DFT results

In4PAsSb2 [R3m] (+4.5% shear strain between [1-100] and [0001]) was studied in PBEsol, where its E(ε) − E(0) equals 4.005 meV/atom and its stress in shear equals 0.944 GPa. Within SevenNet-l3i5 (machine-learned potential), GaAlN2 [P3m1] (+1% biaxial strain in the (0001) plane, other dimensions held) is found to have an E(ε) − E(0) of 3.134 meV/atom and an average of the two in-plane principal stresses (tension taken as positive) of 4.409 GPa. Within RPBE, a sheet of Ga2SeS (+1% biaxial strain in its plane) is found to have an E(ε) − E(0) of 1.677 meV/atom and a mean in-plane 2D stress (positive = tensile) of 0.793 N/m. Within PBEsol, ordered Sn0.2Si0.3Ge0.5 [R3m, No. 160] (under +4.5% shear between [010] and [001]) is found to have an E(ε) − E(0) of 6.154 meV/atom and a stress in shear of 1.829 GPa.